We ran DFT (r2SCAN) on a near-interface Ga dangling bond with three N back-bonds at SiO2 on both polar faces of Al0.25Ga0.75N (0.6 Å into the Al0.25Ga0.75N from interface 1, the metal face, (0001), of Al0.25Ga0.75N against SiO2, total charge 0, reaction: Ga-H → bare Ga + H on a nearby anion) (remark: one path at one site in one model; not checked against measurements) and found that its ΔE‡ (forward) is 1.97 eV.
We ran r2SCAN+rVV10 on N adsorbed on clean Mo(211), coverage 16.5 nm⁻² (0.97 nm² surface cell) (remark: a rebuilt layer, which a real surface needn't reach; from a provisional projection; its electronic state is in doubt; r2SCAN+rVV10's magnetism here may be an artefact) and found that its mean nitrogen–molybdenum ICOHP for added nitrogen that is 5-fold coordinated by molybdenum and sits over 0.6 Å below at least one of those atoms is -3.90 eV and its average N-Mo bond order (ICOBI) for added N bonded to 5 Mo (at least one of them more than 0.6 Å above the N) is 0.54.
We ran DFT (r2SCAN) on Ge solute atom at the [1-10]-axis Σ11 symmetric tilt CSL boundary on the (113) plane of fcc Rh (solute coverage of one atom per 0.84 nm²) (remark: not checked against measurements) and found that its ΔE_seg,FS from substitutional bulk Rh, minimum-energy site on either fracture surface, negative if bound is -1.38 eV.
When the reaction O-H* + GeF4 → O-GeF3* + HF (first ligand exchange) on hydroxylated monoclinic HfO2(-111), with 2.3 terminal OH and 2.3 bridging OH per nm² (1.31 nm² cell) is calculated with r2SCAN+rVV10, the final-state Ge–O bond length (new bond) is 1.84 Å.
When an N atom (in H7N3Ta; bonded to 2 H and Ta; one of 2 alike) of the adsorbed product of the step N-H* + N-Ta(NH2)4* → (N)2Ta(NH2)3* + NH3 (earlier: TaCl5 binds at N-H and loses Cl as HCl, then NH3 replaces the grafted group's Cl with NH2, releasing HCl (four times)) on AlN(10-10) with coadsorbed NH2 and H, one on each first-layer Al and N atom, respectively (adsorbed at an areal density of 1.08/nm²) is calculated with r2SCAN ΔSCF on r2SCAN+rVV10 geometries (remark: its lab check passed, but had no case like this; one NH2 had gained or lost an atom beforehand, which the equation doesn't show; the product may have lower forms), the N 1s binding energy (referenced to the vacuum level of the adsorbate-free surface, calibrated to one measured line) is 402.37 eV, the N 1s BE shift from the substrate signal is 1.50 eV, the N 1s CLS in the initial-state approximation, relative to the substrate peak is 0.52 eV and the ΔBE_final(N 1s) vs. substrate peak is 0.98 eV.
When the net deposition reaction Mo(PF3)6 (g) + 2⁄3 Si3H8 (g) -> MoSi2 (s) + 6 PF3 (g) + 8⁄3 H2 (g) is calculated with RPBE//rev-vdW-DF2 (remark: this method missed its lab check, putting depositions too far uphill), the Δ_rG at 200 °C, p_i = 1 bar for every gas is -5.06 eV, the Δ_rG at 300 °C, p_i = 1 bar for every gas is -6.07 eV and the Δ_rG at 400 °C, p_i = 1 bar for every gas is -7.06 eV.
We ran HSE06 ΔSCF on r2SCAN geometries on an O atom (of a hydroxyl; neighbours In at 2.06 Å (which has 6 O), In at 2.12 Å (6 O); H at 0.999 Å; 1.0 Å from the defect) at interstitial H (charge -1; as a hydroxyl; nearest metals Zn at 2.6 Å, In at 2.6 Å, In at 2.9 Å, In at 2.9 Å and In at 3.0 Å) in amorphous phase of In-Ga-Zn-O with 2:1:2 cation stoichiometry (remark: a learned potential made the glass; it may ionize in a larger cell; metals trap two of the electrons, and in HSE06 such forms are almost never as stable as charge +1; without the cell's charged background, about 0.2 eV higher per unit of positive charge) and found that its core-electron binding energy shift ΔCEBE of O 1s from the O mean in the defect-free film is 0.09 eV.
When the reaction NH3(g) → NH2* + H* (dissociative adsorption; NH2 goes to the Ga atom and H to the P atom) at two bonded surface atoms (bare Ga and bare P) on clean GaP(110) surface (1.25 nm² supercell) is calculated with r2SCAN+rVV10 (remark: charges from the smooth valence density), the Bader charge on the reacting P atom in the transition state is -0.69 e, the Bader charge on the reacting Ga atom in the transition state is 1.06 e, the Bader charge on the reacting N atom in the transition state is -1.29 e and the Bader charge on the reacting H atom in the transition state is 0.12 e.
We ran DFT (r2SCAN) on a Ga atom (neighbours O at 1.81, 1.82 and 1.85 Å; nearest metal Zn at 2.99 Å; 1.72 Å from the defect) at an O vacancy with one H 3.3 Å away (charge 0; as H on metal; the missing O was bonded to 1 Ga and 3 Zn; the metals nearest to the vacant site are Ga at 1.7 Å, In at 1.9 Å, Zn at 2.2 Å, Ga at 3.3 Å and In at 3.8 Å) in amorphous phase of In-Ga-Zn-O with 3:2:1 cation stoichiometry (remark: not checked against measurements; a learned potential made the glass; this method's Ga and In couplings were 30 to 70% too small in two measured radicals; the isotropic part lacks core polarization; this form is never the stable one in HSE06) and found that its isotropic hyperfine parameter for ⁶⁹Ga is 804 MHz, its ⁶⁹Ga principal hyperfine coupling (smallest in magnitude) is 756 MHz, its principal ⁶⁹Ga hyperfine coupling constant of intermediate magnitude is 758 MHz and its ⁶⁹Ga hyperfine principal value (largest in magnitude) is 898 MHz.
When dissociation of adsorbed Ir(CH2CHCH) into adsorbed Ir and adsorbed CH2CHCH on Al/Ir-terminated IrAl(110) precovered with 5.9 Al(CH3)/nm² (surface cell area 1.02 nm²) is calculated with harmonic transition-state theory on rev-vdW-DF2 (remark: this method missed its lab check on clean surfaces' barriers; the layer rearranges into a higher form than its reference, and a lower one may exist; an adsorbed state may be short-lived; the saddle is mainly another motion than the bond's breaking), the lg(k_fwd/s⁻¹) at 200 °C is -7.0, the lg(k_fwd/s⁻¹) at 300 °C is -3.4 and the lg(k_fwd/s⁻¹) at 400 °C is -0.8.
We ran TASK on a V_O–H pair near the orthorhombic Hf0.5Zr0.5O2(100)/amorphous SiO2 heterointerface (0.6 angstroms inside the SiO2 (amorphous) from interface 1) (remark: one site in one model; shallow levels aren't counted; the passivant doesn't stay bonded at the defect; includes a wider rearrangement of the stack) and found that its stable charge state with the Fermi level at the VBM of orthorhombic Hf0.5Zr0.5O2 is 3 e.
We ran r2SCAN with semicore states on an O atom (bonded to 4 In at 2.07 to 2.28 Å) (the lower in coupling of 2 such) in In2O3 in the amorphous phase (melt-quench model no. 6, without defects) (remark: such values missed their lab check; a learned potential made the glass) and found that its C_Q (e²qQ/h) of ¹⁷O is -2.19 MHz.
We ran PBE0-D3(BJ)/SMD//B3LYP-D4 on the SiF2–NH linkage (Si–N) in the cyclic silicon nitride cluster SiF2NH(SiH2NH)3 cleaved by HF together with H3O⁺ in aqueous solution (with 3 extra water molecules treated explicitly, 1 mol L⁻¹ preassembled etchant, via an associative pathway) (remark: this method missed its lab check) and found that its ΔG of the reactant complex vs. separated reactants (25 °C) is 15.2 kJ/mol, its Gibbs activation energy ΔG‡ of TS1 measured from the separate reactants (2 H transfers with formation of the Si-F bond, 25 °C) is 35.7 kJ/mol, its Gibbs free energy of the first intermediate (adduct) relative to the separated reactants at 25 °C is 1.6 kJ/mol, its ΔG(IM2) relative to isolated reactants (adduct, T = 25 °C) is -16.5 kJ/mol and its free energy of the product complex with respect to the isolated reactants at 25 °C is -71.1 kJ/mol.
When an In atom (bonded to 6 O; 3.86 Å from the defect) at an O vacancy holding one H (charge -1; as H on metal; the missing O was bonded to 1 In, 1 Ga and 1 Zn; nearest metals Ga at 1.8 Å, Zn at 2.5 Å, In at 2.6 Å, Zn at 3.0 Å and In at 3.5 Å) in amorphous In-Ga-Zn oxide (In:Ga:Zn = 4:2:3) is calculated with LAK on r2SCAN geometries (remark: such values missed their lab check, which had only other elements; a learned potential made the glass; it may ionize in a larger cell; metals trap two of the electrons, and in HSE06 such forms are almost never as stable as charge +1), the ¹¹⁵In quadrupole coupling C_Q (eQV_zz/h) is 122 MHz.
When an O atom (bonded to 3 In and 1 Zn; 3.19 Å from the defect) at an O vacancy (charge 0; the missing O was bonded to 2 In and 2 Ga; nearest metals Ga at 1.7 Å, In at 1.9 Å, Ga at 2.6 Å, In at 2.7 Å and Ga at 3.6 Å) in amorphous phase of In-Ga-Zn-O with 2:3:1 cation stoichiometry is calculated with DFT (r2SCAN) (remark: such values missed their lab check; a learned potential made the glass), the C_Q (e²qQ/h) of ¹⁷O is -2.46 MHz and the asymmetry η_Q of the quadrupole coupling tensor is 0.55.
We ran r2SCAN+rVV10 with HSE06 band edges on Pd on Zn's site in MgZnSe2 [P-4m2] (an ordered alloy) (remark: such peaks were too low in GaN) and found that its PL peak position for radiative hole capture by the -1 charge state is 1.38 eV.
We ran HISS on substitutional silicon on the hafnium site (Si_Hf) in ordered Hf0.5Zr0.5O2 [Pc, #7] (spin state with total moment 0 μB for defect charge 0 and 1 μB for defect charge -1, metastable form of the defect at charge -1) (remark: it has rearranged away from the named sites; such values missed their lab check) and found that its E(q = 0, R_eq of q = -1) − E(q = 0, R_eq of q = 0) is 1.05 eV, its Huang–Rhys factor on the q = 0 potential energy surface, starting from the q = -1 structure is 19, its effective phonon energy at charge 0, 0/-1 configuration coordinate is 48 meV and its effective phonon energy at charge -1, 0/-1 configuration coordinate is 46 meV.
We ran LAK + Landauer transport on the hydrogen impurity at a Σ13 (510)/[001] symmetric tilt grain boundary in face-centered cubic copper (interstitial, 3.07 solute atoms/nm²) (remark: the same calculation in r2SCAN missed its lab check on pure metals' clean boundaries; may not be converged) and found that its impurity-induced excess boundary resistance (resistance × area) is 0.086 fΩ m², its RA is 0.202 fΩ m², its mean probability of electron backscattering at the interface is 18.5 % and its area-normalized Landauer conductance is 0.9178 ×10¹⁵ S/m².
We ran transition-state theory with Eckart tunneling on PBE0-D3(BJ)//ωB97X-D3(BJ) on the gas-phase proton-transfer reaction Ti(CH3)Cl3 + H2O2 → Ti(CH3)(OOH)Cl2 + HCl (remark: the same calculation in ωB97M-V missed its lab check on rates) and found that its log10 k_HPL at 100 °C (k in cm³/molecule/s) is -17.9, its log10 k_HPL at 200 °C (k in cm³/molecule/s) is -17.2, its log10 k_HPL at 300 °C (k in cm³/molecule/s) is -16.7 and its log10 k_HPL at 400 °C (k in cm³/molecule/s) is -16.3.
When the band of the O-H stretch of OH bonded to Si (one mode per cell) at the reacting site before the step O-SiMe3* + SiH(NMe2)3 → O-SiH(NMe2)2* + SiMe3(NMe2) (earlier: SiMe3(NMe2) binds at O-H and loses NMe2 as HNMe2) on OH-terminated α-cristobalite SiO2(101) with 4.9 single Si-OH groups per nm² (cell area 1.6 nm²) is calculated with DFT-PBEsol (remark: such values missed their lab check in r2SCAN+rVV10), the harmonic frequency is 3652 cm⁻¹.
We ran DD-PBE0 on HSE06 geometries on sulfur at a substitutional site (S_C) in diamond (C) (charge +1, spin 1/2, about C3v symmetry, nucleus: C with 3 C at 1.52 to 1.53 Å and 1 S at 1.82 Å, 1.82 Å from the atom with the most spin) and found that its isotropic ¹³C hyperfine coupling constant is 183 MHz, its b(¹³C) (where A∥ = a + 2b) is 16.3 MHz and its net spin within the atom's Voronoi cell is 0.141 electrons.
We ran DFT (r2SCAN) on Ar trapped at a vacancy of Ti in Ti2AlC [P63/mmc] (Ar next to 5 Ti and 7 Al, one Al atom moved from its own site to a site of Ti) (remark: not checked against measurements; the lone vacancy reconstructs, with one Al atom moved from its own site to a site of Ti) and found that its interstitial Ar–vacancy binding energy without zero-point correction (positive = attractive) is 3.82 eV and its ZPE-corrected binding energy of interstitial argon to the vacancy (positive for attraction) is 3.84 eV.
When a hydrogen interstitial defect neighboring substitutional lanthanum on the zirconium site (H_i–La_Zr) in zircon-type ZrSiO4 (charge -1, spin 1/2, about C1 symmetry, nucleus: Zr with 8 O at 2.15 to 2.36 Å, with the most spin) is calculated with r2SCAN on HSE06 geometries (remark: not checked against measurements; this charge is never the stable one), the ⁹¹Zr quadrupole coupling constant C_Q is -42.7 MHz.
When loss of one H atom from adsorbed C2H6 to the surface, forming C2H5* and H*, on Si-terminated Mo5Si3(110) is calculated with optB88-vdW//rev-vdW-DF2 (remark: the same calculation in rev-vdW-DF2 missed its lab check; the barrier may be too low, as DFT didn't follow the whole path), the forward activation barrier from the adsorbed reactant is 1.07 eV and the transition-state energy referenced to the vapor-phase reactant is 0.76 eV.
We ran r2SCAN+rVV10 on the reaction CH3* + H* → CH4(g) (recombinative desorption) at two bonded surface atoms (In-CH3 and N-H) on otherwise bare InN(11-20) (1.40 nm² surface cell) (remark: the saddle covers only a later part of the step; the surface rearranged as it relaxed) and found that its Bader charge of the reacting N atom at the transition state is -1.45 e, its Bader charge of the reacting In atom at the transition state is 1.41 e, its Bader charge of the reacting H atom at the transition state is 0.38 e and its Bader charge of the reacting C atom at the transition state is -0.41 e.
We ran rev-vdW-DF2//r2SCAN+rVV10 on the etch step (*Ge)(*GeH)2GeH + NH3(g) → (*GeH)2GeH(NH2) + *GeH (NH3 breaking the Ge-Ge back bond) on H/Ge(110) at a coverage of one H on every top-layer Ge atom (1.36 nm² surface cell) (remark: r2SCAN+rVV10 missed its lab check on barriers) and found that its activation energy from the adsorbed state is 1.25 eV, its ΔE‡ measured from the separated reactants is 1.09 eV, its backward barrier is 0.28 eV and its overall forward barrier (maximum energy rise between any two states in reaction order) is 1.25 eV.
When Ba-site co-substituted BaZrO3 perovskite (1 Bi + 1 Na, 8-f.u. cell) (stress-free Pm cell, most stable ordering found, pseudocubic frame with a ≤ b ≤ c, single-domain state at 0 K, strain held fixed) is calculated with DFT-PBEsol (remark: the same calculation in r2SCAN+rVV10 missed its lab check; a very soft mode makes the permittivity uncertain along one axis; the cell is polar, so this may be a frozen ferroelectric's response; its force constants are noisier than usual), the isotropic average of the static dielectric tensor is 51.8, the static k-value in the a direction is 46.8, the static permittivity ε_b is 59.5 and the total (ionic + electronic) dielectric constant in the c direction is 49.1.
We ran PBEsol + Kubo-Greenwood on randomly placed Ir atoms on Ti sites in TiSi2 [Fddd, #70] (mean over directions with stationary atoms, defect-to-lattice-site ratio 11.9:100, or 36% of the titanium positions) (remark: a cell changed shape, which a film might not allow) and found that its ρ_0 is 275 uOhm cm and its ρ_res/c (c = defect concentration) is 23 μΩ cm per % of sites.
When the reaction SiI3OC(CH3)(CHC(CH3)(O))* → acac* + SiI3* on Co/Si-terminated CoSi2(110) (acac: acetylacetonate) is calculated with harmonic transition-state theory on optB88-vdW//rev-vdW-DF2 (remark: the same calculation in rev-vdW-DF2 missed its lab check on barriers; a lower path, on which other bonds change too, may exist), the log10 k_b (s⁻¹ per site, unit coverages) at 300 °C is -1.3 and the log10 of the probability of reaction per surface impingement from the gas at 300 °C is 0.0.
We ran HISS on substitutional silver on the gallium site (Ag_Ga) in GaAs (overall spin moment 1 μB when the defect charge is -1, 0 μB when it is -2) (remark: this method missed its lab check) and found that its E(-/2-) - E_VBM is 0.67 eV and its E_CBM - E(-/2-) is 1.05 eV. In experiments on GaAs (F-43m), the defect level above the valence band is 0.238 eV (for Ag, acceptor, second of two levels).
We ran a collision-limit estimate on CCSD(T)//PBE0-D3(BJ) on the gas-phase reaction ZrCl3(O2CH) → ZrCl3 + O2CH (remark: not checked against measurements; a large T1 diagnostic; the program warned about an electronic state) and found that its log10 k_∞ (s⁻¹), upper bound, 200 °C is -38.2, its log10 k_∞ (s⁻¹), upper bound, 300 °C is -28.3 and its log10 k_∞ (s⁻¹), upper bound, 400 °C is -21.3.
When the gas-phase proton-transfer reaction VOCl3 + H2O2 → VO(OOH)Cl2 + HCl is calculated with ωB97M-V//ωB97X-D3(BJ), the κ_Eckart (highest TS, 100 °C) is 1.6, the κ_Eckart (highest TS, 200 °C) is 1.3, the κ_Eckart (highest TS, 300 °C) is 1.2 and the κ_Eckart (highest TS, 400 °C) is 1.2.